Computed values

| compound | symmetry | theory | average volume per atom [Å³/atom] |
|---|---|---|---|
| Ga₂Mg₂CaN₄ | Cm | DFT (r2SCAN) | 12.5 |
| CeLi₂P₂ | P3̄m1 | DFT (r2SCAN) | 19.9 |